Calculated properties

[rVV10] CrGeO3 (Pmma, No. 51), spins ferromagnetic: atomic volume = 12 Å3/atom
[HSE06] Sn2Cd2Se3Te (C2/m, No. 12): calculated bandgap = 0.0 eV
[r2SCAN] PdCo3B2 (Fmm2, No. 42): net magnetic moment μ = 0.7 μB per atom
[r2SCAN+D3(BJ)] CdIn2SiO6 (R3, No. 146), +4.5% uniaxial strain along [0001], other dimensions held: calculated Eg^dir = 1.687 eV
[r2SCAN] Sc2Cu2Ga (P4/mbm, No. 127), +2.4% uniaxial strain along [110]: unit-cell parameter a = 6.967 Å, lattice parameter c = 3.501 Å, density ρ = 5.606 g/cm^3, average nearest-neighbor distance ⟨dNN⟩ = 2.592 Å, minimum first-shell distance around Ga = 2.730 Å, longest Ga–neighbour distance in the first coordination sphere = 2.777 Å
[ωB97X] Cs5AuO2Te (P4/mmm, No. 123), +1.5% uniaxial strain along [001], other dimensions held: threshold energy for strong absorption (10 per micrometer) = 7.339 eV, reflectance at 589 nm = 5.828 %, refractive index at a wavelength of 589 nm = 1.637, absorption index k at 589 nm = 0.000, refractive index at a wavelength of 193 nm = 1.899, absorption index k at 193 nm = 0.002
[vdW-DF-cx] BaMn2In2 (I4/mmm, No. 139): mean density of states in a window of roughly ±0.2 eV centred on EF = 1.100 states/eV per atom, largest local spin magnetic moment μ_spin = 3.712 μ_B
[PBEsol+DMFT] La2Fe4RhB4 (Fmmm, No. 69): maximum long-time d-shell magnetic moment in the paramagnetic phase = 1.009 μ_B, max. instantaneous d moment = 1.924 μ_B, effective mass enhancement = 2.090
[PBEsol] HfTi4MoSi4 (P4/m, No. 83): atomic volume = 15 Å3/atom
[PET-OMat-S+D3(BJ) (machine-learned potential)] Ga2InB3N6 (P-62m, No. 189) (remark: without LO-TO splitting): maximum zone-center phonon frequency (no LO-TO splitting) = 1167 1/cm
[PBEsol] Ga6PAs5 (C2, No. 5): lowest zone-center optical phonon frequency (negative if imaginary) = 75.26 1/cm
[WC] Sc5GaN6 (P4/mmm, No. 123) (remark: doubtful: it includes the strain energy of another functional's geometry): E_f = -1.8 eV/atom